DFT results

V2Al (I4/mmm) by HSE06 -> density of states within about 0.2 eV of the Fermi energy 0.492 states/eV per atom, mean carrier speed at the Fermi energy 4.589 10⁵ m/s, G_H 104.2 GPa, aggregate Young's modulus Y (VRH) 258.5 GPa, single-crystal elastic constant C11 277.8 GPa, single-crystal elastic constant C12 145.9 GPa
KMgBiCl6 (P312), at 3 GPa by r2SCAN -> calculated VBM–CBM gap 4.4 eV
CsOsF6 (R-3m) by LDA -> lowest Γ-point phonon frequency excluding acoustic modes (imaginary reported as negative) -86.91 1/cm
Pt2S3 (R-3m), at 4.5 GPa by r2SCAN+D3(BJ) -> volume 17 Å^3/atom
Ta4VW (P4mm) by GAM -> density of states within about 0.4 eV of the Fermi energy 1.244 states/eV per atom
D023 Pd3In, -1.5% biaxial strain in the (110) plane, other dimensions held by r2SCAN -> mean nearest-neighbour (NN) spacing 2.769 Å, shortest In–X distance (X in the first shell) 2.773 Å, maximum distance from In to its first-shell neighbors 2.891 Å
PdIn2 (Fm-3m) by OFR2 -> density of states within about 0.2 eV of the Fermi energy 0.373 states/eV per atom, mean carrier speed at the Fermi energy 11.74 10⁵ m/s
Cu4Co8Sn3Si (R-3m), at 2 GPa by r2SCAN -> density of states within about 0.4 eV of the Fermi energy 0.910 states/eV per atom, spin polarization near E_F -52.98 %, maximum site-projected spin moment 1.124 μ_B
Hf4ScGaN2 (P-6m2) by PET-OMat-S (machine-learned potential) -> lowest Γ-point phonon frequency excluding acoustic modes (imaginary reported as negative) 44.46 1/cm
WN (P63mc), +0.8% biaxial strain in the (0001) plane by PET-OMAD-S (machine-learned potential) -> elastic strain energy 2.129 meV/atom, mean in-plane stress σ_∥ (positive = tensile) 4.149 GPa
Y2MnPt3Si4 (P-4m2) by SevenNet-0 (machine-learned potential) -> single-crystal elastic constant C44 31.89 GPa, Voigt-Reuss-Hill Poisson ratio ν_VRH 0.400, v_L (polycrystal) 4.282 km s⁻¹, v_t (polycrystal) 1.749 km s⁻¹, Debye temperature from elastic constants 229.1 K
Pd2Si5GeP4 (P1), -3% uniaxial strain along [010] by PBEsol -> volume 17 Å^3/atom
Ba3MoO6 (C2/m), +6.75% shear strain between [100] and [010] by LDA -> calculated VBM–CBM gap 1.9 eV
Co2PdFe4 (I4mm), +1.6% biaxial strain in the (110) plane by PBEsol -> density of states within about 0.2 eV of the Fermi energy 0.710 states/eV per atom, spin polarization near E_F -36.53 %, maximum site-projected spin moment 2.821 μ_B, elastic strain energy 6.048 meV/atom, mean in-plane stress σ_∥ (positive = tensile) 5.130 GPa
La3RuPb (Pm-3m) by SOGGA -> calculated VBM–CBM gap 0.0 eV
Au5Zn3 (P4/mmm), at 5 GPa by optPBE-vdW -> volume 16 Å^3/atom